Computed values

SiOCH model surface of methylated a-SiO<sub>2</sub> (2.8 Si-CH<sub>3</sub>/nm², 1.4 OH/nm²), reaction O-H* + EtI → O-C2H5* + HI (EtI = iodoethane), 1.45 nm² supercell by r²SCAN+rVV10 (remark: this method missed its lab check on barriers; one patch of a glass that a learned potential made; the slab may have a lower form) → activation energy E<sub>a</sub> referenced to the adsorbed state 2.09 eV, transition-state energy referenced to the reactants at infinite separation 1.55 eV
bare Mo(110) slab, reaction [CH3S]* + MoCl5 → Cl* + [CH3S]MoCl4 at a full inhibitor layer of methanethiol (bound by MeSH → CH3S* + ½ H2; 7.8 per nm²), 1.54 nm² supercell by r²SCAN+rVV10 (remark: not checked against measurements; from a constrained structure, not a true saddle; the adsorbed precursor is ionized, so this holds only at about one per cell) → activation energy E<sub>a</sub> referenced to the adsorbed state 1.70 eV
Si(100)-(2×1), with one H on each dimer atom, etch step (*Si)2(*SiH)SiH + HF(g) + H2O(g) → (*Si)(*SiH)SiHF + *SiH + H2O(g) (HF breaking the Si-Si back bond, with H2O as the proton's relay), 1.18 nm² cell by HSE06-D3(BJ)//r²SCAN+rVV10 (remark: r2SCAN+rVV10 missed its lab check on barriers) → activation energy E<sub>a</sub>, referenced to the adsorbed state 1.53 eV, energy of the TS referenced to the separated reactants 0.85 eV, reverse activation barrier relative to the adsorbed products 1.49 eV
H-terminated 4H-SiC(0001) with bilayer steps, reaction SiCl2(g) + H* → SiHCl2* (insertion in a surface bond) at a surface C atom at a step's edge, 2.62 nm² surface cell by ωB97M-V//r²SCAN+rVV10 (remark: not checked against measurements) → E<sub>a</sub> (relative to the adsorbed state) 2.58 eV, apparent barrier referenced to separated reactants 2.11 eV, reverse reaction barrier 3.36 eV, maximum uphill energy along the reaction pathway, from any state to any later one 2.58 eV
H-terminated AlN(0001), reaction GaCH3(g) + H* → GaH(CH3)* (insertion in a surface bond) at a surface Al atom, H coverage of 3/4 monolayer, surface supercell of 1.00 nm² by ωB97M-V//r²SCAN+rVV10 (remark: not checked against measurements; the saddle may be that of another motion) → E<sub>a</sub> (relative to the adsorbed state) 1.58 eV, apparent barrier referenced to separated reactants -1.07 eV
2×1-reconstructed Ge(001), otherwise H-terminated, reaction Cl* + H* → HCl(g) (recombinative desorption) at the two atoms of one dimer (Ge-Cl and Sn-H), 2.56 nm² surface cell by RPBE//r²SCAN+rVV10 (remark: r2SCAN+rVV10 missed its lab check on barriers) → E<sub>a</sub> 1.34 eV, E<sub>a</sub>,rev (from adsorbed products) 0.26 eV, effective energy barrier including the desorption step (largest climb from any state to any later state) 1.34 eV
model native oxide of W: a-WO<sub>3</sub>, 4.1 OH nm⁻², reaction Hf(OiPr)4 → Hf(OiPr)3* + OiPr* (Hf(OiPr)4 = tetraisopropoxohafnium), 1.46 nm² supercell by HSE06-D3(BJ)//r²SCAN+rVV10 (remark: r2SCAN+rVV10 missed its lab check on barriers; one patch of a glass that a learned potential made) → activation energy E<sub>a</sub> referenced to the adsorbed state 0.38 eV, transition-state energy referenced to the reactants at infinite separation -1.56 eV
hydroxylated alpha-Al<sub>2</sub>O<sub>3</sub> (0001) surface with 15.3 bridging OH groups per square nanometre, reaction O-H* + AlBr3 → O-AlBr2* + HBr (first ligand exchange), 1.37 nm² surface cell by RPBE//r²SCAN+rVV10 (remark: r2SCAN+rVV10 missed its lab check on barriers) → E<sub>a</sub> (relative to the adsorbed state) 1.09 eV, apparent barrier referenced to separated reactants -0.16 eV, E<sub>a</sub>,rev (from adsorbed products) 0.63 eV, effective energy barrier including the desorption step (largest climb from any state to any later state) 1.09 eV
NH<sub>2</sub>/NH-terminated amorphous Si<sub>3</sub>N<sub>4</sub> (4.3 NH<sub>2</sub>/nm², 4.3 NH/nm²), reaction Si(nBu)(OH)3 → C4H11O3Si* + H* (by O-H scission, opening one of the surface's Si-N bonds; Si(nBu)(OH)3 = butyltrihydroxysilane), 1.16 nm² supercell by ωB97M-V//r²SCAN+rVV10 (remark: r2SCAN+rVV10 missed its lab check on barriers; crowded by its periodic images; its edge-sharing tetrahedra may be unusually reactive; one patch of a glass that a learned potential made; the slab has a lower form) → activation energy E<sub>a</sub> referenced to the adsorbed state 1.07 eV, transition-state energy referenced to the reactants at infinite separation -0.35 eV
clean (001) surface of silicon with 2×1 periodicity, reaction Ge2H6(g) → Ge2H5* + H* (dissociative adsorption; Ge2H5 goes to the Ge atom and H to the Si atom) at neighbouring atoms of two dimers in one row (bare Si and bare Ge), 2.36 nm² surface cell by r²SCAN+rVV10 (remark: this method missed its lab check on barriers) → E<sub>a</sub> (relative to the adsorbed state) 0.26 eV, apparent barrier referenced to separated reactants -0.44 eV, reverse reaction barrier 1.69 eV, maximum uphill energy along the reaction pathway, from any state to any later one 0.26 eV
clean C54-TiSi<sub>2</sub>(001) surface, reaction BuPO3H2 → C4H10O3P* + H* (by C-H scission; BuPO3H2 = butylphosphonic acid), 1.57 nm² supercell by r²SCAN+rVV10 (remark: this method missed its lab check on barriers; other bonds change too; the slab has a lower form) → activation energy E<sub>a</sub> referenced to the adsorbed state 1.33 eV, transition-state energy referenced to the reactants at infinite separation -1.10 eV
otherwise H-covered Si(001)-2×1, with one Ga atom just under the site, reaction SiHCl3(g) → SiHCl2* + Cl* (dissociative adsorption) at the two atoms of one dimer (bare Si and bare Si), 2.36 nm² cell by r²SCAN+rVV10 (remark: this method missed its lab check on barriers) → E<sub>a</sub> (relative to the adsorbed state) 0.48 eV, apparent barrier referenced to separated reactants 0.12 eV, reverse reaction barrier 1.82 eV, maximum uphill energy along the reaction pathway, from any state to any later one 0.48 eV
TiN (100), bare, reaction PhNMe2 → C8H10N* + H* (by C-H scission, with the H going to the surface's N; PhNMe2 = N,N-dimethylaniline), 1.16 nm² supercell by r²SCAN+rVV10 (remark: this method missed its lab check on barriers) → activation energy E<sub>a</sub> referenced to the adsorbed state 1.46 eV, transition-state energy referenced to the reactants at infinite separation 0.02 eV
clean Ge(001)-(2×1) apart from the reaction site, reaction BH* → B* + H* (decomposition of an adsorbed fragment; the group's H moves to a surface Ge atom that is two bonds from its site) bridging the two atoms of one dimer (Ge and Ge), 2.56 nm² surface cell by HSE06-D3(BJ)//r²SCAN+rVV10 (remark: r2SCAN+rVV10 missed its lab check on barriers) → E<sub>a</sub> 1.92 eV, reverse reaction barrier 1.61 eV
amorphous TiO2 with 4.1 OH per nm², reaction O-H* + MoO2Br2 → O-MoO2Br* + HBr, 1.46 nm² cell by r²SCAN+rVV10 (remark: this method missed its lab check on barriers; a higher saddle may lie on the way; a lower path may exist; one patch of a glass that a learned potential made) → activation energy E<sub>a</sub> referenced to the adsorbed state 0.58 eV, transition-state energy referenced to the reactants at infinite separation -0.82 eV
hydroxylated β-Ga<sub>2</sub>O<sub>3</sub>(010) with 5.8 terminal and 5.8 bridging OH/nm², reaction O-H* + (O)2GaMe* → (O)3Ga* + CH4 (later ligand exchange; following O-H* + GaMe3 → O-GaMe2* + CH4 and then O-H* + O-GaMe2* → (O)2GaMe* + CH4; the grafted Ga is bonded to two O and two OH of the surface), 1.37 nm² surface cell by r²SCAN+rVV10 (remark: this method missed its lab check on barriers) → E<sub>a</sub> 1.56 eV, E<sub>a</sub>,rev (from adsorbed products) 1.19 eV
bare Pt(111) slab, reaction Hf(MeCp)2Me2 → Hf(MeCp)2Me* + Me* (Hf(MeCp)2Me2 = dimethylbis(methylcyclopentadienyl)hafnium), 1.07 nm² supercell by optB88-vdW//r²SCAN+rVV10 (remark: r2SCAN+rVV10 missed its lab check on barriers; a lower, reacted state exists; its electronic state is in doubt) → activation energy E<sub>a</sub> referenced to the adsorbed state 0.38 eV
bare Cu(111) slab, reaction CH3S* + H2O → MeSH + OH* at a full inhibitor layer of methanethiol (bound by MeSH → CH3S* + ½ H2; 6.1 per nm²), 1.48 nm² supercell by RPBE//r²SCAN+rVV10 (remark: r2SCAN+rVV10 missed its lab check on layers' densities and losses; a higher saddle may lie on the way; a lower path may exist) → activation energy E<sub>a</sub> referenced to the adsorbed state 1.37 eV, transition-state energy referenced to the reactants at infinite separation 1.42 eV